When BaBiO3 in Pm-3m, no. 221 (at 2 GPa) is calculated with DFT (LDA), the density of electronic states g(E) within roughly 0.2 eV on either side of the Fermi level is 0.153 states/eV per atom.